Calculated properties

indium manganite (No. 194) by r2SCAN+U -> shear modulus 69.9 GPa, Young's modulus 187 GPa, Poisson ratio 0.33, density 6.22 g/cm³, hydrostatic bulk modulus 189 GPa, universal anisotropy index 0.68
Sn3PtY (No. 107) by DFT-r2SCAN -> mean Bader charge (Y) 1.68 e, mean Bader charge (Pt) -1.43 e, mean Bader charge (Sn) -0.08 e
C5H9GdN2O8 (C2221) by r2SCAN+rVV10 -> field gradient Vzz (N) -5.12 ×10²¹ V/m², field gradient's asymmetry (N) 0.47, quadrupole coupling size (N) 2.53 MHz, highest NQR line (N) 2.19 MHz, field gradient Vzz (Gd) 9.36 ×10²¹ V/m², field gradient's asymmetry (Gd) 0.62
IrAlCaO6 (No. 163) by DFT-r2SCAN -> field gradient Vzz (Ca) -1.87 ×10²¹ V/m², field gradient's asymmetry (Ca) 0.43, quadrupole coupling size (Ca) 1.85 MHz, highest NQR line (Ca) 0.388 MHz, field gradient Vzz (Al) 0.48 ×10²¹ V/m², field gradient's asymmetry (Al) 0.97
indium metal (No. 229) by DFT-r2SCAN -> interband ε2 (3 eV) 3.1, interband ε2 (5 eV) 0.66
Zn2AuPt2 (No. 127) by DFT-r2SCAN -> states at Fermi level with spin-orbit coupling 0.28 per eV per atom
AuNi4Mg (No. 216) by DFT-r2SCAN -> nearest neighbours (Ni–Ni) 2.38 Å, nearest neighbours (Mg–Ni) 2.79 Å, nearest neighbours (Ni–Au) 2.79 Å
triiron aluminide (No. 139) by DFT-r2SCAN -> field gradient Vzz (Al) 0.15 ×10²¹ V/m², field gradient's asymmetry (Al) 0.00, quadrupole coupling size (Al) 0.549 MHz, highest NQR line (Al) 0.165 MHz